{"formula": "single-atom Y on a suspended graphene monolayer with a 21.8° misorientation tilt grain boundary built from pentagons and heptagons", "case": "adsorbed state, relaxed", "xc": "r²SCAN+rVV10", "remark": "the spin state depends on the k-mesh", "Hirshfeld moment of Y [μB]": 0.60, "net spin moment [μB]": 0.98}